Sc6TeO12 (R-3), neutral Te vacancy, Te-rich; r²SCAN; formation energy without structural relaxation: 14.75 eV; change in total magnetization: 0.0 Bohr magnetons
orthorhombic Cr₆ScGe₆ (Amm2), neutral vacancy on the Sc sublattice (VSc), Sc-rich conditions; r²SCAN; formation energy without structural relaxation: 3.16 eV; change in total magnetization: 0.4 Bohr magnetons
Mo2BC (Cmcm), neutral Mo vacancy, site 4c at 0 0.32 0.25, Mo-rich; r²SCAN; formation energy without structural relaxation: 2.50 eV; change in total magnetization: 0.0 Bohr magnetons
hexagonal RhEr₂Si₃ (P6₃/mmc), neutral vacancy on the Er sublattice (VEr), 2b position, fractional coordinates (0, 0, 0.25), erbium-rich conditions; r²SCAN; formation energy without structural relaxation: 4.58 eV; ΔM_tot (excluding 4f moments): 0.0 Bohr magnetons
Zr5Ir3 (P63/mcm), neutral Ir vacancy, Ir-rich; r²SCAN; formation energy without structural relaxation: 3.96 eV; change in total magnetization: 0.0 Bohr magnetons
wolframite InTaO4 (P2/c), neutral O vacancy, site 4g at 0.29 0.4 0.06, O-rich; r²SCAN; formation energy without structural relaxation: 5.94 eV; change in total magnetization: 0.0 Bohr magnetons
beta-sodium acid sulfate, neutral vacancy on the Na sublattice (VNa), Na-rich conditions; r²SCAN; formation energy without structural relaxation: 6.35 eV; change in total magnetization: 1 Bohr magnetons
rhombohedral Bi₈Se₃ (R-3m), neutral vacancy on the Bi sublattice (VBi), Bi-rich chemical potential, lattice site 6c, frac. coords. [0, 0, 0.36]; r2SCAN+rVV10; formation energy without structural relaxation: 1.06 eV; change in total magnetization: 0.0 Bohr magnetons
tetragonal PaNa₂Br₆ (P4₂/mnm), neutral vacancy on the Br sublattice (VBr), bromine-rich environment, lattice site 4f at (x, y, z) = (0.29, 0.29, 0); r2SCAN+rVV10; formation energy without structural relaxation: 3.61 eV; change in total magnetization: 1 Bohr magnetons
hexagonal tantalum digermanide (P6₂22), neutral vacancy on the Ta sublattice (VTa), Ta-rich conditions; r²SCAN; formation energy without structural relaxation: 2.61 eV; change in total magnetization: 0.0 Bohr magnetons
tetragonal TaIrO₄ (I4₁md), neutral vacancy on the O sublattice (VO), 8b position, fractional coordinates (0, 0.21, 0.26), oxygen-rich conditions; r²SCAN; formation energy without structural relaxation: 4.99 eV; change in total magnetization: 0.0 Bohr magnetons
monoclinic Ga₆Sr₅O₁₄ (P2₁/c), neutral vacancy on the O sublattice (VO), Wyckoff 4e, x = 0.23, y = 0.58, z = 0.65, oxygen-rich growth conditions; r²SCAN; formation energy without structural relaxation: 5.20 eV; change in total magnetization: 0.0 Bohr magnetons
monoclinic CuZrF₆·4H₂O (P2₁/c), neutral vacancy on the H sublattice (VH), Wyckoff 4e, x = 0.24, y = 0.71, z = 0.48, hydrogen-rich growth conditions; r2SCAN+rVV10; formation energy without structural relaxation: 3.19 eV; change in total magnetization: 1 Bohr magnetons
3R-ScAgO₂, neutral vacancy on the Ag sublattice (VAg), Ag-rich conditions; r²SCAN; formation energy without structural relaxation: 2.15 eV
monoclinic SnTi₉O₂₀ (C2/m), neutral vacancy on the Ti sublattice (VTi), Wyckoff 4i, x = 0.4, y = 0, z = 0.4, titanium-rich growth; r²SCAN; formation energy without structural relaxation: 17.59 eV; change in total magnetization: 2 Bohr magnetons
orthorhombic In₃RhMgBa (Pmma), neutral vacancy on the In sublattice (VIn), indium-rich environment, lattice site 2f at (x, y, z) = (0.25, 0.5, 0.05); r²SCAN; formation energy without structural relaxation: 1.72 eV; change in total magnetization: 0.0 Bohr magnetons
triclinic copper(II) ultraphosphate (P-1), neutral vacancy on the O sublattice (VO), Wyckoff 2i, x = 0.04, y = 0.72, z = 0.95, oxygen-rich growth; r²SCAN; formation energy without structural relaxation: 3.82 eV; change in total magnetization: 0.0 Bohr magnetons
GaV₂C MAX phase, neutral vacancy on the vanadium sublattice (v_V), V-rich conditions; r²SCAN; formation energy without structural relaxation: 3.64 eV; change in total magnetization: 0.0 Bohr magnetons
orthorhombic calcium difluoride (Pnma), neutral vacancy on the Ca sublattice (VCa), Ca-rich conditions; r²SCAN; formation energy without structural relaxation: 15.31 eV; change in total magnetization: 2 Bohr magnetons
orthorhombic AlAu₆Cu₂ (Fmmm), neutral vacancy on the Cu sublattice (VCu), Cu-rich conditions; r²SCAN; formation energy without structural relaxation: 0.48 eV; change in total magnetization: 0.0 Bohr magnetons
orthorhombic Ca₃SiO (Imma), neutral vacancy on the O sublattice (VO), O-rich conditions; r²SCAN; formation energy without structural relaxation: 7.43 eV; change in total magnetization: 0.0 Bohr magnetons
Ti2V3Fe (R-3m), neutral Ti vacancy, Ti-rich; r²SCAN (remark: ends as V on Ti's site beside a vacancy of V); formation energy without structural relaxation: 5.03 eV; change in total magnetization: 0.4 Bohr magnetons
cubic CuLaO₃ (Pm-3m), neutral vacancy on the O sublattice (VO), O-rich conditions; r²SCAN (remark: Another defect let the crystal relax to a form that is 16 meV per atom lower, so the crystal is unstable at 0 K, and these numbers are for the undistorted form); formation energy without structural relaxation: 2.35 eV; change in total magnetization: 0.0 Bohr magnetons
orthorhombic ZnNa₂S₂ (Ibam), neutral vacancy on the S sublattice (VS), S-rich conditions; r²SCAN; formation energy without structural relaxation: 4.03 eV; change in total magnetization: 0.0 Bohr magnetons
Sb2S3 (C2/m), neutral S vacancy, site 4i at 0.15 0 0.17, S-rich; r2SCAN+rVV10; formation energy without structural relaxation: 2.03 eV; change in total magnetization: 0.0 Bohr magnetons
rhombohedral ZrHf₁₂N₇ (R-3), neutral vacancy on the Zr sublattice (VZr), Zr-rich conditions; r²SCAN; formation energy without structural relaxation: 4.69 eV; change in total magnetization: 0.0 Bohr magnetons
tetragonal InPS₄ (I-4), neutral vacancy on the P sublattice (VP), P-rich conditions; r²SCAN; formation energy without structural relaxation: 7.22 eV; change in total magnetization: 1 Bohr magnetons
SrAu2Sn2 (P4/nmm), neutral Au vacancy, site 2a at 0.75 0.25 0, Au-rich; r²SCAN; formation energy without structural relaxation: 0.96 eV
CaMoB3 (P21/m), neutral Mo vacancy, Mo-rich; r²SCAN; formation energy without structural relaxation: 4.48 eV; change in total magnetization: 0.0 Bohr magnetons
cubic Sr₄P₂Se (Fd-3m), neutral vacancy on the Sr sublattice (VSr), Sr-rich conditions; r2SCAN+rVV10; formation energy without structural relaxation: 5.55 eV; change in total magnetization: 2 Bohr magnetons
orthorhombic CoVB₃ (Cmcm), neutral vacancy on the Co sublattice (v_Co), Co-rich conditions; r²SCAN; formation energy without structural relaxation: 2.13 eV; change in total magnetization: 0.0 Bohr magnetons
monoclinic lanthanum monosilicate (P2₁/c), neutral vacancy on the La sublattice (VLa), Wyckoff 4e, x = 0.01, y = 0.12, z = 0.23, lanthanum-rich growth conditions; r²SCAN; formation energy without structural relaxation: 15.49 eV; change in total magnetization: 1 Bohr magnetons